- β-dilithium sulfate (P21/c), uniaxially strained by -0.75% along [010]: GGA-PBEsol me* 0.64 m0